DFT results

calcium magnesium niobium nitride Ca3MgNb2N6 (P1, triclinic)
functional: r²SCAN
average volume per atom: 14.9 Å³ per atom

lead tin zinc telluride Pb4SnZnTe6 (P1, triclinic), neutral Sn-on-Pb antisite (Sn_Pb) (site 4 of 4), 36-atom cell
functional: B3PW91
calculated max. energy gap near EF: 1.125 eV
calculated energy of the lowest unoccupied state relative to the highest occupied state: 1.125 eV

ordered Sn0.5Ge0.5Sb2Te4 (Pm, monoclinic), neutral vacant Sb site (Va_Sb) (site 2 of 4), 28-atom cell, from the pure elements
functional: LDA
remark: doubtful: it includes the strain energy of another functional's geometry
formation energy E_f: 0.92 eV

RhSbO4 (I4_1md, tetragonal)
functional: GGA-PBEsol
formation energy per atom: -1.17 eV/atom

cesium rubidium manganese oxide Cs2RbMnO4 (Imm2, orthorhombic)
functional: HSE
lattice parameter a: 6.403 Å
lattice parameter b: 8.589 Å
lattice parameter c: 6.757 Å
ρ_calc: 4.202 g cm⁻³
average nearest-neighbour interatomic distance: 2.110 Å
shortest interatomic distance: 1.681 Å

calcium vanadium oxide CaV2O5 (P2_1/m, monoclinic), Li replacing Ca (Li_Ca), 1 in 4
functional: OFR2
calculated max. energy gap near EF: 2.076 eV
calculated energy of the lowest unoccupied state relative to the highest occupied state: 0.000 eV

Mg-Ti compound MgTi5 (P-6m2, hexagonal), neutral vacant Ti site (Va_Ti) (site 3 of 3), 24-atom cell, Ti-rich
functional: GGA-PBEsol
formation energy E_f: 1.86 eV

HfV2O7 (Pa-3), Ge substituting for V, 1 in 8
functional: r2SCAN+rVV10
total magnetic moment per cell: 1 μ_B
maximum local spin moment: 0.117 μ_B